Computed values

Crystal; Symmetry; Theory; Result
WTe₃O₁₂; P1̄; HSE06; computed band gap 3.6 eV
ZnGaPS; P3m1; r2SCAN; electronic permittivity by r2SCAN 7.36